Calculated properties

compound	space group	functional	CIELAB lightness L*	CIELAB a*	color parameter b*	CIELAB chroma C*
rhombohedral GeTe	R$\bar{3}$m	r2SCAN+rVV10	76	0.00	-5	5